Computed values

| Crystal | Symmetry | Method | Result | observed |
|---|---|---|---|---|
| cubic CdO | Fm-3m | HSE06 | calculated min. direct gap 2.27 eV; calculated E_g (with SOC) 0.88 eV | smallest direct gap = 2.26 eV (polycrystal, optical, degenerate n-type, annealed at 900 C, Burstein shifted, photocurrent spectroscopy), optical gap = 2.3 eV (undoped) |
| triclinic AlCa5NbO25Si5Ti3 | P-1 | r2SCAN + spin-orbit coupling | spin splitting of the valence band 0.00 meV; k-linear spin-splitting coefficient of the valence band 0.00 eV Å; CB spin splitting 0.00 meV; coefficient α of the linear-in-k spin splitting in the conduction band 0.00 eV Å | - |
| hexagonal CuPdSb2Sr2 | P-6m2 | r2SCAN+rVV10 | 4d orbital population per Pd atom (occupied states) 9.5; E_F-referenced center of mass of the occupied Pd 4d partial DOS -2.63 eV; 3d orbital population per Cu atom (occupied states) 9.8; E_F-referenced center of mass of the occupied Cu 3d partial DOS -2.74 eV; 5s orbital population per Sb atom (occupied states) 1.7; E_F-referenced center of mass of the occupied Sb 5s partial DOS -9.29 eV | - |
| trigonal Ag3Al6Ga | P-3m1 | r²SCAN | L* 93; colour parameter a* 0.00; b* value -1; C* value in CIELAB color space 1 | - |
| tetragonal Al2Pd2Y | I4/mmm | r²SCAN | unscreened free-electron (Drude) plasma energy 6.30 eV; lowest principal unscreened plasma frequency 4.71 eV; ħω of the lowest plasmon 14.03 eV; negative of the ratio of the real to the imaginary part of the permittivity at 633 nm 1.8; fraction of incident sunlight absorbed by an opaque specimen 27 %; visible light transmission (VLT) through a 10 nm film 48 % | - |
| Ca8InGa2 | C2/m | r²SCAN | average net Bader charge per Ca atom 1.18 e; average net Bader charge per In atom -3.28 e; average net Bader charge per Ga atom -3.10 e | - |
| monoclinic AgGa2In | P2_1/m | r²SCAN | g(E_F) 0.35 per eV per atom | - |
| orthorhombic CaCuSSe2Tm | Cmcm | r²SCAN | ΔE(VB1–VB2) 0.00 eV | - |
| C22H16Cd3N30S6 | P-1 | r2SCAN+rVV10 | 4d orbital population per Cd atom (occupied states) 10; Cd 4d-band center vs. VBM (occupied states) -7.15 eV; 2p orbital population per C atom (occupied states) 2.3; C 2p-band center vs. VBM (occupied states) -5.53 eV; 2p orbital population per N atom (occupied states) 3.2; N 2p-band center vs. VBM (occupied states) -4.48 eV | - |
| triclinic Co13Ni2 | P-1 | r²SCAN | stiffness coefficient c45 -49.9 GPa; stiffness coefficient c46 1.1 GPa; stiffness coefficient c56 -0.6 GPa | - |
| orthorhombic Au2La6Zn | Immm | r²SCAN | ω_p 1.94 eV; √⟨v_F²⟩ 1.92 ×10⁵ m/s; ρ_0λ product 26.9 ×10⁻¹⁶ Ω m²; smallest principal plasma frequency 1.77 eV; maximum Drude plasma frequency 2.10 eV; ρλ product along the best axis 23.2 ×10⁻¹⁶ Ω m² | - |
| KSbH2Br8 | P-1 | HSE06 | calculated min. direct gap 1.98 eV; calculated E_g (with SOC) 1.91 eV; calculated SOC-corrected minimum direct gap 1.91 eV | - |